Computed values

At the HSE06+D3(BJ) level, Se2Si (Pa-3) (remark: doubtful: it includes the strain energy of another functional's geometry) shows a ΔE relative to P21/c of 432.8 meV per atom.

At the RPA@r2SCAN level, Cl (Cmce) shows a ΔE relative to P21/c of -15.39 meV per atom.

According to r²SCAN, C6N4 (Pm-3m) (remark: doubtful: it includes the strain energy of another functional's geometry) has a ΔE relative to P21/c of -260.3 meV per atom.

According to MACE-MPA-0 (machine-learned potential), AuS (P6_3/mmc) (remark: doubtful: it includes the strain energy of another functional's geometry) has a ΔE relative to P21/c of 318.1 meV per atom.